Simulation summary

compound, symmetry, system, functional, remark, result
SrGa4O7 (strontium gallium oxide), "C2/c, monoclinic", -, HSE06 hybrid DFT, -, computed band gap 4.41 eV
Ca-Pt compound CaPt3, "Pm-3m, cubic", (210)-oriented surface, r2SCAN meta-GGA, -, surface energy 1.25 J/m2
Ti-Ni-Cu compound Ti2Ni3Cu3, "R32, rhombohedral", -, revTPSS, -, volume 12.0 Å³/atom
Mg16RhSn15O48, R3, -, r2SCANh, -, density 5.67 g/cm³; energy above competing phases 19 meV/atom
CrGe8As7Te20, Cm, -, r2SCAN+rVV10, the magnetic order is undecided, largest atomic moment 3.21 μB; magnetisation 0.04 T; lead of parallel spins over the best other order 0.0 meV per magnetic atom
Y-Ni-Ga compound Y4NiGa3, "Pmm2, orthorhombic", -, r2SCAN meta-GGA, -, net moment 0.04 μB/atom
Ta-Mo-Fe compound Ta6MoFe, "I4/mmm, tetragonal", -, r2SCAN meta-GGA, -, computed band gap 0.00 eV
Lu-Co compound LuCo3, "Pm-3m, cubic", -, r2SCAN meta-GGA, -, volume 13.8 Å³/atom